hydroxylated monoclinic HfO2(-111), with 2.3 terminal OH and 2.3 bridging OH per nm², reaction Ru(tmm)(CO)3 → RuC7H6O3* (in which the surface's O-H bond parts; Ru(tmm)(CO)3 = tricarbonyl(trimethylenemethane)ruthenium) at a full inhibitor layer of (dimethylamino)trimethylsilane (bound by SiMe3(NMe2) + H* → SiC3H9* + C2H7N; 3.1 per nm²), less one molecule per cell,, 1.31 nm² cell, gas at 10 Pa by transition-state theory on HSE06-D3(BJ)//r2SCAN+rVV10 (remark: not checked against measurements; the reference layer relaxed to a lower form; with estimated vibrations) -> Ea(from adsorbed state, 250 °C) in the Arrhenius rate law 0.98 eV, decadic logarithm of the rate coefficient in s⁻¹ for reaction out of the adsorbed state at 250 °C 3.6, log10 of the back-reaction rate constant in s⁻¹ at 250 °C 4.0, log10 of the forward turnover frequency in s⁻¹ at 250 °C, neglecting the reverse reaction -6.1
bare (100) face of TiN, reaction MoCl5 → MoCl4* + Cl* at a full inhibitor layer of diethyl disulfide (bound by Et2S2 → 2 C2H5S*; 2.8 per nm²), 1.78 nm² periodic slab, gas held at 10 Pa by transition-state theory on r2SCAN+rVV10 (remark: not checked against measurements; from a constrained structure, not a true saddle; its electronic state is in doubt; the adsorbed precursor is ionized, so this holds only at about one per cell; the top may be a constrained point on the way into the layer; with estimated vibrations) -> Ea(from adsorbed state, 400 °C) in the Arrhenius rate law 0.57 eV, log₁₀ of the Arrhenius prefactor for the surface reaction starting from the adsorbed state, in s⁻¹, at 400 °C 12.2, decadic logarithm of the rate coefficient in s⁻¹ for reaction out of the adsorbed state at 400 °C 7.9, log10 of the forward turnover frequency in s⁻¹ at 400 °C, neglecting the reverse reaction 4.1
dried amorphous SiO2, with strained, exposed Si and 1.4 free OH per nm², reaction O-H* + RuCp2 → O-Ru(C5H5)* + CpH (RuCp2 = bis(cyclopentadienyl)ruthenium), 1.45 nm² cell, gas at 10 Pa by transition-state theory on r2SCAN+rVV10 (remark: this method missed its lab check on sticking probabilities; one patch of a glass that a learned potential made; the slab has a lower form) -> Ea(from adsorbed state, 250 °C) in the Arrhenius rate law 1.96 eV, log₁₀ of the Arrhenius prefactor for the surface reaction starting from the adsorbed state, in s⁻¹, at 250 °C 12.1, decadic logarithm of the rate coefficient in s⁻¹ for reaction out of the adsorbed state at 250 °C -6.7, log10 of the back-reaction rate constant in s⁻¹ at 250 °C 6.3, log10 of the reactive sticking coefficient at 250 °C -18.7
clean tungsten (110) surface, reaction [C8H18O3P]H* + Hf(NMe2)4 → [C8H18O3P]Hf(NMe2)3* + HNMe2 (Hf(NMe2)4 = tetrakis(dimethylamido)hafnium) at a full inhibitor layer of octylphosphonic acid (bound by OctPO3H2 → PC8H18O3* + ½ H2; 5.4 per nm²), 1.48 nm² periodic slab, gas held at 10 Pa by transition-state theory on rev-vdW-DF2//r2SCAN+rVV10 (remark: not checked against measurements; from a constrained structure, not a true saddle; with estimated vibrations) -> Ea(from adsorbed state, 250 °C) in the Arrhenius rate law 9.17 eV, decadic logarithm of the rate coefficient in s⁻¹ for reaction out of the adsorbed state at 250 °C -79.8, log10 of the reactive sticking coefficient at 250 °C -94.8
clean copper (111) surface, reaction [C4H9S]* + AlEt3 → Et* + [C4H9S]AlEt2 (AlEt3 = triethylaluminium) at a full inhibitor layer of butanethiol (bound by BuSH → C4H9S* + ½ H2; 6.1 per nm²), 1.48 nm² periodic slab, gas held at 10 Pa by transition-state theory on r2SCAN+rVV10 (remark: not checked against measurements; a higher saddle may lie on the way; a surface atom is drawn up, over an unknown barrier; an inhibitor lifts off the surface, over an unknown barrier; an unconfirmed saddle; with estimated vibrations) -> Ea(from adsorbed state, 250 °C) in the Arrhenius rate law 2.05 eV, log₁₀ of the Arrhenius prefactor for the surface reaction starting from the adsorbed state, in s⁻¹, at 250 °C 12.5, decadic logarithm of the rate coefficient in s⁻¹ for reaction out of the adsorbed state at 250 °C -7.3, log10 of the back-reaction rate constant in s⁻¹ at 250 °C 11.2, log10 of the reactive sticking coefficient at 250 °C -21.3
bare Ru(0001), reaction Ru(acac)2(CO)2 → Ru(acac)2(CO)* + CO* (Ru(acac)2(CO)2 = bis(acetylacetonato)dicarbonylruthenium) at a full inhibitor layer of bis(dimethylamino)dimethylsilane (bound by SiMe2(NMe2)2 → SiC6H17N2* + ½ H2; 1.9 per nm²), less one molecule per cell,, 1.57 nm² cell, gas at 10 Pa by transition-state theory on r2SCAN+rVV10 (remark: not checked against measurements; with estimated vibrations) -> Ea(from adsorbed state, 250 °C) in the Arrhenius rate law 0.13 eV, log₁₀ of the Arrhenius prefactor for the surface reaction starting from the adsorbed state, in s⁻¹, at 250 °C 13.1, decadic logarithm of the rate coefficient in s⁻¹ for reaction out of the adsorbed state at 250 °C 11.8, log10 of the back-reaction rate constant in s⁻¹ at 250 °C 7.9, log10 of the forward turnover frequency in s⁻¹ at 250 °C, neglecting the reverse reaction 4.1